Computed values

At the r2SCAN meta-GGA level, K5SiN3 (P-4m2) shows a volume of 44.9 Å³/atom.